Computed values

With SOGGA11, we obtain for Nb$_2$PtS$_4$Se$_2$ (#12) (under biaxial strain of -2.4% in the (010) plane) a D(E) averaged from about 0.2 eV below to about 0.2 eV above E$_F$ of 0.171 states/eV per atom.
With LDA, we obtain for AlNi$_2$Mg (#194) a D(E) averaged from about 0.2 eV below to about 0.2 eV above E$_F$ of 0.562 states/eV per atom, a G$_{VRH}$ of 59.57 GPa, a polycrystalline Young's modulus (Hill) of 152.6 GPa, a relative energy E$_{rel}$ (reference: P4/mmm structure) of 107.9 meV per atom, an isotropic Poisson ratio (VRH) of 0.281 and an aggregate compressional wave velocity V$_P$ of 6.076 km s⁻¹.
Calculations on RuFeK$_2$O$_6$ (#160) (-1.5% strain along [0001], no Poisson relaxation) with r2SCAN yield a D(E) averaged from about 0.2 eV below to about 0.2 eV above E$_F$ of 0.163 states/eV per atom, a spin polarization P close to the Fermi level of 14.31 %, a largest single-site spin moment (m$_{max}$) of 1.702 μ_B, a strain energy E$_s$ of 1.011 meV per atom and a σ (uniaxial, tension positive) of -1.204 GPa.
With LDA, we obtain for Ga3N2As (I-4m2) a D(E) averaged from about 0.2 eV below to about 0.2 eV above E$_F$ of 0.093 states/eV per atom, a G$_{VRH}$ of 61.44 GPa, a polycrystalline Young's modulus (Hill) of 159.6 GPa, an elastic stiffness coefficient c$_{11}$ of 219.3 GPa, an elastic stiffness coefficient c$_{12}$ of 82.89 GPa and an elastic stiffness coefficient c$_{13}$ of 104.3 GPa.
With LDA, we obtain for Pb$_2$Ge$_3$C (#8) a D(E) averaged from about 0.2 eV below to about 0.2 eV above E$_F$ of 0.142 states/eV per atom.
With PBEsol, we obtain for TlPtPO6 (P312) (on the lattice of TlPtAsO6) a D(E) averaged from about 0.2 eV below to about 0.2 eV above E$_F$ of 0.204 states/eV per atom.
Calculations on Co3Rh5 (P4/mmm) with PBEsol yield a D(E) averaged from about 0.2 eV below to about 0.2 eV above E$_F$ of 1.523 states/eV per atom, a spin polarization P close to the Fermi level of 1.18 %, a largest single-site spin moment (m$_{max}$) of 1.384 μ_B and an orbital magnetic moment of the most magnetic element of 0.067 μ_B.
With PBEsol, we obtain for AlNi$_8$ (#139) (keeping the Cr$_8$Al lattice) a D(E) averaged from about 0.2 eV below to about 0.2 eV above E$_F$ of 1.633 states/eV per atom, a spin polarization P close to the Fermi level of -31.91 % and a largest single-site spin moment (m$_{max}$) of 0.282 μ_B.
With PBEsol, we obtain for Ti5VSn2O2 (Amm2) (at 9 GPa) a D(E) averaged from about 0.2 eV below to about 0.2 eV above E$_F$ of 0.670 states/eV per atom.
Calculations on RuAlMo$_4$N$_2$ (#187) with r2SCAN yield a D(E) averaged from about 0.2 eV below to about 0.2 eV above E$_F$ of 0.620 states/eV per atom.
With PBEsol, we obtain for SnAl$_2$Co$_2$ (#164) a D(E) averaged from about 0.2 eV below to about 0.2 eV above E$_F$ of 0.687 states/eV per atom.
Calculations on SnRh (#12) with TPSS yield a D(E) averaged from about 0.2 eV below to about 0.2 eV above E$_F$ of 0.268 states/eV per atom and a mean magnitude of the group velocity on the Fermi surface of 4.537 10⁵ m/s.